Calculated properties

Compound	Functional	Optical permittivity ε_opt	lab value
zinc-blende cuprous bromide	DFT-PBEsol	6.67	electronic permittivity = 4.4